Q: What does rev-vdW-DF2//r²SCAN+rVV10 give for GaCl3 precursor or reactant on an unpassivated monoclinic HfO2(-111) surface (intact molecule, surface coverage 0.76 nm^-2) (remark: not checked against measurements; counts from the monomer, though the vapour can be largely dimers)?
A: The adsorption energy (negative if bound) is -2.58 eV.

Q: What does vdW-DF2 give for CH4 adsorbed on bare W-terminated WC(0001) (intact molecule, surface coverage 1.14 nm^-2) (remark: the same calculation in r2SCAN+rVV10 missed its lab check)?
A: The adsorption energy (negative if bound) is -0.12 eV.

Task: estimate the RPBE//rev-vdW-DF2 result for SiH3CH3* on iPr-DAD-precovered Si-terminated CoSi2(111) (0.7 iPr-DAD per nm²) (1.49 nm² cell, iPr-dad: 1,4-diisopropyl-1,4-diazabutadiene) (remark: the same calculation in rev-vdW-DF2 missed its lab check on clean surfaces).
Answer: adsorption energy E_ads (negative = bound) 0.16 eV

Task: estimate the optB88-vdW//rev-vdW-DF2 result for HCHO adsorbed on N-terminated ε-TaN(10-11) (remark: the same calculation in rev-vdW-DF2 missed its lab check).
Answer: adsorption energy E_ads (negative = bound) -3.21 eV and E_f [CH4(g)/H2O(g)/H2(g) reference] -0.95 eV

Q: What does RPBE//rev-vdW-DF2 give for Rh(CH2CHCH2)(CO)2 on NH/Rh(111) at a precoverage of 6.0 NH/nm² (A = 1.01 nm²) (remark: the same calculation in rev-vdW-DF2 missed its lab check on clean surfaces; the layer rearranges into a higher form than its reference, and a lower one may exist)?
A: The adsorption energy E_ads (negative = bound) is -0.45 eV and the shift in adsorption energy vs. the clean surface (positive if weaker) is 1.17 eV.

Q: What does r²SCAN+rVV10//rev-vdW-DF2 give for RhF6 adsorbed on Si-terminated RhSi(011) (MnP type, axes b < a < c) carrying 12.6 preadsorbed H per nm² (A = 1.58 nm²) (remark: the same calculation in rev-vdW-DF2 missed its lab check on clean surfaces; it may split as it lands)?
A: The adsorption energy E_ads (negative = bound) is -5.84 eV and the shift in adsorption energy vs. the clean surface (positive if weaker) is 1.03 eV.

Task: estimate the optB88-vdW//rev-vdW-DF2 result for H2 on EtCp-precovered Mo(110) (2.3 EtCp/nm²) (A = 1.75 nm²) (remark: the same calculation in rev-vdW-DF2 missed its lab check on clean surfaces; an adsorbed state may be short-lived; it may split as it lands).
Answer: adsorption energy E_ads (negative = bound) -0.10 eV

Task: estimate the HSE06-D3//r²SCAN+rVV10 result for O3 on bare (unpassivated) zincblende ZnS(110) (intact molecule, surface coverage 0.82 nm^-2) (remark: the same calculation in r2SCAN+rVV10 missed its lab check; at best metastable, as a reacted form is lower in r2SCAN+rVV10).
Answer: adsorption energy (negative if bound) -0.49 eV

Task: estimate the ωB97M-V//r²SCAN+rVV10 result for ZrCp(NMe2)3 adsorbed on Ge(100)-(2×1), with one H on each dimer atom (intact molecule, surface coverage 0.78 nm^-2) (remark: not checked against measurements; at best metastable, as a reacted form is lower in r2SCAN+rVV10).
Answer: adsorption energy (negative if bound) -0.83 eV

Task: estimate the r²SCAN+rVV10 result for BF3 adsorbed on the clean GaN(10-10) surface (intact molecule, surface coverage 1.01 nm^-2) (remark: not checked against measurements; partly dissociated, with a bond stretched by over 18%).
Answer: adsorption energy (negative if bound) -2.14 eV

Q: What does r²SCAN+rVV10 give for GaMe3 adsorbed on fluorinated wurtzite ZnO(0001), with 5.6 bridging F per nm² (intact molecule, surface coverage 0.92 nm^-2) (remark: not checked against measurements; the slab has an unscreened polarization field)?
A: The adsorption energy (negative if bound) is -1.34 eV.

Task: estimate the optB88-vdW//rev-vdW-DF2 result for C2H2 adsorbed on Si-terminated Mo3Si(110) precovered with 11.8 N per nm² (1.35 nm² cell) (remark: the same calculation in rev-vdW-DF2 missed its lab check on clean surfaces; the surface itself rearranges; the layer rearranges into a higher form than its reference, and a lower one may exist; the layer has a lower arrangement that the search missed; may include a further rebuilding of the surface).
Answer: adsorption energy E_ads (negative = bound) -2.35 eV and shift in adsorption energy vs. the clean surface (positive if weaker) -0.15 eV

Task: estimate the RPBE-D3//r²SCAN+rVV10 result for CO2 adsorbed on an α-cristobalite SiO2(101) slab carrying 4.9 F per nm² (intact molecule, surface coverage 0.61 nm^-2) (remark: not checked against measurements).
Answer: adsorption energy (negative if bound) -0.19 eV

Q: What does RPBE//rev-vdW-DF2 give for H2O2 adsorbed on Ir(111) precovered with 2.5 Me-amd per nm² (1.61 nm² cell, Me-amd: N,N'-dimethylacetamidinate) (remark: the same calculation in rev-vdW-DF2 missed its lab check on clean surfaces)?
A: The adsorption energy E_ads (negative = bound) is -0.42 eV.

Q: What does HSE06-D3//r²SCAN+rVV10 give for MoO2Cl2 adsorbed on InP(100)-(2×2), ending in P dimers with one H each (intact molecule, surface coverage 0.72 nm^-2) (remark: not checked against measurements)?
A: The adsorption energy (negative if bound) is -1.43 eV.

Task: estimate the RPBE//rev-vdW-DF2 result for SiCl3N(CH3)2 adsorbed on Si-terminated HfSi(210) (axes b < c < a) (remark: the same calculation in rev-vdW-DF2 missed its lab check).
Answer: adsorption energy E_ads (negative = bound) 0.42 eV and formation energy, gas references CH4, NH3, SiH4, HCl and H2 0.24 eV

Task: estimate the r²SCAN+rVV10//rev-vdW-DF2 result for Ni(CH2CHCH2)2 adsorbed on the H-precovered (2.6 nm⁻²), Ni/Si-terminated NiSi(111) surface (A = 1.16 nm²) (remark: the same calculation in rev-vdW-DF2 missed its lab check on clean surfaces; the layer rearranges into a higher form than its reference, and a lower one may exist).
Answer: adsorption energy E_ads (negative = bound) -2.58 eV and shift in adsorption energy vs. the clean surface (positive if weaker) 0.98 eV

Q: What does RPBE-D3//r²SCAN+rVV10 give for HNMe2 adsorbed on AlN(10-10), with one OH on each top Al and one H on each top N (intact molecule, surface coverage 1.08 nm^-2) (remark: not checked against measurements; the surface is metastable, as it has a lower form)?
A: The adsorption energy (negative if bound) is -0.60 eV.

Task: estimate the optB88-vdW//rev-vdW-DF2 result for PtF2 adsorbed on Pt(111) (remark: the same calculation in rev-vdW-DF2 missed its lab check).
Answer: adsorption energy E_ads (negative = bound) -2.77 eV and formation energy with Pt(s), HF(g) and H2(g) as reference states 1.60 eV

Task: estimate the optB88-vdW//rev-vdW-DF2 result for Si2H6 adsorbed on Br-precovered (7.9 nm⁻²) Si-terminated TaSi2(10-12) (A = 1.53 nm²) (remark: the same calculation in rev-vdW-DF2 missed its lab check on clean surfaces; the surface itself rearranges; it may split as it lands; the layer has a lower arrangement that the search missed; may include a further rebuilding of the surface).
Answer: adsorption energy E_ads (negative = bound) -0.40 eV

Q: What does RPBE//rev-vdW-DF2 give for Si2H6 adsorbed on Cl-precovered (9.5 nm⁻²) Si-terminated NiSi2(111) (A = 1.15 nm²) (remark: the same calculation in rev-vdW-DF2 missed its lab check on clean surfaces; the surface itself rearranges)?
A: The adsorption energy E_ads (negative = bound) is 0.14 eV and the shift in adsorption energy vs. the clean surface (positive if weaker) is -0.06 eV.

Q: What does ωB97M-V//r²SCAN+rVV10 give for HBr over fluorinated rutile GeO2(110) bearing F at 5.6 nm⁻² in terminal and 5.6 nm⁻² in bridging sites (intact molecule, surface coverage 0.93 nm^-2) (remark: not checked against measurements; depends on the slab's thickness)?
A: The adsorption energy (negative if bound) is -0.26 eV.

Task: estimate the r²SCAN+rVV10 result for adsorbed RuO4 on hydroxylated bixbyite-type In2O3(111), 3.4 bridging OH/nm² (intact molecule, surface coverage 0.56 nm^-2) (remark: not checked against measurements).
Answer: adsorption energy (negative if bound) -1.10 eV

Q: What does r²SCAN+rVV10//rev-vdW-DF2 give for Al(N(CH3)2)I2 adsorbed on Al/Cu-terminated η2-CuAl(001) (axes b < c < a) (remark: the same calculation in rev-vdW-DF2 missed its lab check)?
A: The adsorption energy E_ads (negative = bound) is -2.98 eV and the E_f [Al(s)/CH4(g)/NH3(g)/HI(g)/H2(g) references] is -3.15 eV.